Simulation summary

HSE06 gives Zr₂Ir₂SiGe (Pmn2₁) a computed band gap of 0.0 eV.

PBEsol gives VNbO₄ (Cmm2) a magnetic moment of 0.3 μB/atom.

TM gives neutral antisite Rh on the Si sublattice (9-fold site) in HfRh₆Si₄ (P6̄m2) (33-atom supercell) a density of states within about 0.4 eV of the Fermi level of 0.633 states/eV per atom.

r2SCAN predicts that Cd at the Pd position in Pd₃AuSn₂Sb₆ (R3̄) (1 out of 6) has a density of states within about 0.4 eV of the Fermi level of 0.440 states/eV per atom.